Computed values

## hexagonal Ga2 Mn1 [P6/mmm, hexagonal]
PBEsol results
density of states within about 0.4 eV of the Fermi energy: 0.718 states/eV per atom
highest Γ-point phonon frequency of the simulation cell: 254.7 cm-1
largest local spin magnetic moment μ_spin: 3.266 Bohr magnetons

## tetragonal Ag2 Al1 In1 Se4 [I-4, tetragonal]
r²SCAN results
remark: without LO-TO splitting
top zone-centre optical mode: 346 cm-1

## monoclinic Cd1 Hg1 Se4 Zn2 [Cm, monoclinic], +1% uniaxial strain parallel to [100]
B1WC results
theoretical lowest direct band-gap energy E_dir: 1.190 eV

## rhombohedral Al1 N2 Sc1 [R3m, rhombohedral]
r²SCAN results
remark: without LO-TO splitting
top zone-centre optical mode: 784 cm-1

## tetragonal Ag1 Hf1 Zr1 [P4/nmm, tetragonal]
PET-OMAD-S (machine-learned potential) results
C44: 58.18 GPa
Poisson's ratio ν_H in the Hill approximation: 0.376
aggregate compressional wave velocity V_P: 3.506 km/s
isotropic aggregate V_S: 1.564 km/s
Θ_D (elastic): 193.0 K

## SrCaO4 [C2], +3% biaxial strain in the (001) plane, other dimensions held
PBEsol results
E_strained − E_unstrained: 13.34 meV/atom
direction-averaged in-plane stress σ_ip (positive for tension): 5.267 GPa

## tetragonal Cu1 Ga1 Mg2 Te4 [I-42m, tetragonal]
PET-OMAD-S (machine-learned potential) results
bulk modulus B_0: 43 GPa

## tetragonal Ag2 Cd1 Sc3 [P4/mmm, tetragonal]
OFR2 results
volume per atom: 20.1 A^3/atom